Within DFT (r2SCAN), an O atom (bonded to 1 In and 2 Zn; 3.51 Å from the defect) at an O vacancy (charge +2; the missing O was bonded to 2 In and 1 Zn; nearest metals Zn at 2.4 Å, Zn at 2.8 Å, In at 2.9 Å, Ga at 3.9 Å and Zn at 4.0 Å) in InGaZnO₄ in a low-density amorphous state at 4.75 g/cm³ (remark: not checked against measurements; a learned potential made the glass; includes a lasting rearrangement of the glass; without the cell's charged background, about 0.2 eV higher per unit of positive charge; with the core hole its sign may differ) is found to have an O 1s binding energy shift without final-state effects, relative to the O average in the defect-free film of -0.37 eV and an O 1s binding energy shift without final-state effects, relative to the same atom in the absence of the defect of 0.07 eV.